{"formula": "bare θ-TaN(0001), ending in Ta", "case": "surface Ta atom (bonded to H and 3 N, and to C and Si of the adsorbate; 0.1 Å above the adsorbate-free surface's top heavy atom) beside reacted SiMe2(NMe2)2 (split into C4H12NSi (on Ta) and C2H6N (on Ta)), coverage 1.12 per nm²", "xc": "r2SCAN ΔSCF on r2SCAN+rVV10 geometries", "remark": "its lab check passed, but had no case like this; the surface is metastable, as it has a lower form; its calibration, in a metal, may not carry over; other products may be lower", "Ta 4f7/2 binding energy (referenced to the Fermi level, calibrated to one measured line) [eV]": 22.72}
{"formula": "bare Ta(110) slab", "case": "surface Ta atom (bonded to 10 Ta, and to Ru of the adsorbate; 0.1 Å below the adsorbate-free surface's top heavy atom) beside reacted RuO4 (split into ORu (on Ta) and 3 × O (on Ta)), coverage 0.81 per nm²", "xc": "r2SCAN ΔSCF on r2SCAN+rVV10 geometries", "remark": "its lab check passed, but had no case like this; other products may be lower", "Ta 4f7/2 binding energy (referenced to the Fermi level, calibrated to one measured line) [eV]": 21.88, "Ta 4f7/2 CLS relative to the substrate component [eV]": 0.32, "Ta 4f7/2 BE shift from the substrate line (initial-state part only) [eV]": 0.27, "ΔBE_final(Ta 4f7/2) vs. substrate peak [eV]": 0.05}
{"formula": "pristine TiN (100) facet", "case": "Ta atom (in C12H29N3Ta; bonded to 3 N, and to N of the surface) of the adsorbed product of the step Ta(NtBu)(NEt2)3 → Ta(NtBu)(NEt2)2* + NEt2*, coverage 0.86 per nm²", "xc": "PBEsol ΔSCF on r2SCAN+rVV10 geometries", "remark": "its lab check passed, but had no case like this; its calibration, in a metal, may not carry over; the product may have lower forms; less sure for a transition metal in a compound", "Ta 4f7/2 binding energy (referenced to the Fermi level, calibrated to one measured line) [eV]": 23.76}
{"formula": "InGaZnO4 (amorphous, 6.9 surface OH per nm²)", "case": "Ta atom (in C8H19N2Ta; bonded to 2 N, and to 3 O of the surface) of the adsorbed product of the step O-H* + O-Ta(NtBu)(NEt2)2* → (O)2Ta(NtBu)(NEt2)* + HNEt2 (earlier: Ta(NtBu)(NEt2)3 binds at O-H and loses NEt2 as HNEt2), coverage 0.86 per nm²", "xc": "r2SCAN ΔSCF on r2SCAN+rVV10 geometries", "remark": "its lab check passed, but had no case like this; one small patch, and a learned potential made the glass; the surface is metastable, as it has a lower form; its calibration, in a metal, may not carry over; the product may have lower forms; less sure for a transition metal in a compound", "binding energy Eb of the tantalum 4f7/2 level with respect to the vacuum level of the surface without adsorbates (calibrated to one measured line) [eV]": 28.80}
{"formula": "bixbyite-phase In2O3(111) after hydroxylation, with 3.4 OH/nm² in bridging positions", "case": "Ta atom (in C8H24N4Ta; bonded to 4 N, and to O of the surface) of the adsorbed product of the step O-H* + Ta(NMe2)5 → O-Ta(NMe2)4* + HNMe2, coverage 0.56 per nm²", "xc": "r2SCAN ΔSCF on r2SCAN+rVV10 geometries", "remark": "its lab check passed, but had no case like this; its calibration, in a metal, may not carry over; the product may have lower forms; less sure for a transition metal in a compound", "binding energy Eb of the tantalum 4f7/2 level with respect to the vacuum level of the surface without adsorbates (calibrated to one measured line) [eV]": 29.37}